Calculated properties

r²SCAN gives N at the Σ5 (210)[001] symmetric tilt grain boundary in fcc Cu (solute in interstitial positions, 7.0 per nm² of boundary area) a shortest N-Cu distance of 1.81 Å, a Bader charge of the N solute of -1.27 e and an expansion normal to the boundary, relative to the clean one of 0.41 Å.